Simulation summary

compound & space group & system & method & ΔE$_{sub}$ [eV] \\
\hline
CuAl & R$\bar{3}$m & Al-site Sn (Sn$_{Al}$), 1/16 substitution & PET-MAD-S 1.6 (machine-learned potential) & 1.12 \\